DFT results

## Hf3Ge2O10 (space group P1), treated as non-magnetic
PBE results
volumetric mass density: 7.63 g/cm3
cohesive energy per atom: 6.47 eV per atom